Calculated properties

formula & symmetry & system & method & remark & result \\
\hline
Sr3GaNbO7 & I4mm & - & MACE-MPA-0 (machine-learned potential) & - & elastic stiffness constant C44 52.98 GPa \\
TaSi2C3 & P3m1 & - & r²SCAN & - & formation energy from the elements -0.17 eV atom⁻¹ \\
Mo4Se7S & - & sheet & GGA-PBE & - & theoretical direct gap Eg,dir 1.585 eV \\
Pb3SnTe4 & P4/mmm & -2.4% biaxial strain in the (001) plane & GFN1-xTB (tight binding) & - & elastic strain energy 33.78 meV/atom; mean in-plane stress σ∥ (positive = tensile) -8.165 GPa \\
CaMg9Co2 & P6/mmm & - & GGA-PBEsol & - & volume 22.0 Å³/atom \\
Li6CdCl8 & Fm-3m & - & SevenNet-0 (machine-learned potential) & without LO-TO splitting & highest phonon wavenumber at q = 0 (without LO–TO splitting) 340 cm-1 \\
Mg3ZnSe4 & Cmmm & - & PBE+D3 & - & volume 20.0 Å³/atom \\
ordered PtSe1.5Te0.5 & P-3m1 & ε_biax = +1% in the (0001) plane & r2SCAN+D3(BJ) & - & theoretical E_gap 0.00 eV \\
Pb2HfSnO6 & P4/mmm & - & GGA-PBEsol & without LO-TO splitting & highest phonon wavenumber at q = 0 (without LO–TO splitting) 758 cm-1 \\
MnFeCo2 & P2/m & - & GGA-PBEsol & - & DOS near EF (about ±0.2 eV) 1.105 states/eV per atom; spin polarization near EF -0.85 %; largest on-site spin moment 2.482 Bohr magnetons \\
Ta5V5N12 & P321 & - & GGA-PBEsol & - & a 5.021 Å; cell length c 9.979 Å; density ρ 10.12 g/cm3; mean nearest-neighbor separation 2.050 Å \\
Co3Ag & Pmmm & ε_biax = -1.5% in the (001) plane & GGA-PBE & - & DOS near EF (about ±0.2 eV) 1.093 states/eV per atom; ⟨vF⟩ 2.694 10⁵ m/s; spin polarization near EF -72.05 %; largest on-site spin moment 1.698 Bohr magnetons \\